Calculated properties

According to r2SCAN+rVV10, the band of the bend of OH bonded to Si (the higher in wavenumber of 2 such; one mode per cell) at the reacting site after the step O-H* + SiMe3(NMe2) → O-SiMe3* + HNMe2 on (0001) surface of α-quartz SiO₂ bearing 9.7 geminal silanols per nm² (1.4 nm² cell) (remark: such values missed their lab check in r2SCAN+rVV10; the product may have lower forms) has a harmonic wavenumber of 1050 1/cm and a harmonic wavenumber with deuterium substituted for hydrogen of 776 1/cm.